Experiment gives PtSi (Pnma) a work function of 5.4 eV (300 K). We ran PBE on the (100) surface of orthorhombic PtSi in Pnma (11.2 Å film) and found that its workfunction is 5.05 eV.
When the B2Mo (10-10) surface in P63/mmc (7.6 Å thick film) is calculated with LDA (remark: doubtful: it includes the strain energy of another functional's geometry), the surface energy σ is 3.27 J m-2.
When a free-standing 2D crystal of ClIPb is calculated with HSEsol (remark: doubtful), the ionization energy is 7.25 eV.
We ran optB88-vdW on the neutral Se vacancy in SSeZr in P-6m2 (24-atom host supercell) and found that its electronic density of states near the Fermi level (within about 0.4 eV) is 0.391 states/eV per atom.
We ran PBE on Ga6P3SbAs2 in C2 and found that its ΔHf is -0.32 eV per atom.
We ran r2SCAN on a neutral As vacancy in Al4PAs2Sb in P-42m (64-atom cell) and found that its average nearest-neighbor outward relaxation at the defect site is -0.248 Å and its largest atomic shift in the host crystal is 0.424 Å.
When Zr substituting for Hf (4-fold site) in Hf4CN2 in I-4m2 (1 in 20) is calculated with PBE, the electronic density of states near the Fermi level (within about 0.4 eV) is 0.494 states/eV per atom.
We ran PBE+D3(BJ) on neutral Hg on the Te site (next to 6 Hg) in Hg2Sb2Te5 in P-3m1 (36-atom host supercell) and found that its average nearest-neighbor outward relaxation at the defect site is 0.065 Å and its largest atomic shift in the host crystal is 0.094 Å.
We ran LAK on the Na2PS3 (110) surface in C2/m (5.6 Å thick film) and found that its E_vac − E_CBM is 1.76 eV.
When Si0.5Ge0.5 (alloy, amorphous) is measured, the optical gap is 1.45 eV (film, hydrogenated a-Si,Ge:H, about 50 at.% Ge, glow discharge, Tauc plot). We ran rev-vdW-DF2 on zinc-blende Si0.5Ge0.5 in F-43m and found that its computed energy gap is 0.69 eV.
When the AlCoCuTi (110) surface in P4mm (5.9 Å thick film) is calculated with PBEsol, the workfunction is 4.28 eV.
We ran MACE-MPA-0 (machine-learned potential) on the AlGaLa2O6 (11-20) surface in R-3 (10.8 Å thick film) and found that its surface energy σ is 1.03 J m-2.
We ran MACE-MPA-0 (machine-learned potential) on the ordered Hf0.5Zr0.5N (110) surface in P4/mmm (11.3 Å thick film) and found that its surface energy σ is 1.40 J m-2.
We ran PBEsol on the AlAsB2P2 (11-20) surface in P3m1 (5.0 Å thick film) and found that its electronic density of states near the Fermi level (within about 0.2 eV) is 0.384 states/eV per atom.
We ran PBEsol on the (11-20) surface of WC-type TaC in P-6m2 (9.2 Å film) and found that its electronic density of states near the Fermi level (within about 0.2 eV) is 0.551 states/eV per atom.
We ran PBEsol on the β-AsBiO4 (001) surface (11.6 Å thick film) and found that its ionization energy is 7.26 eV.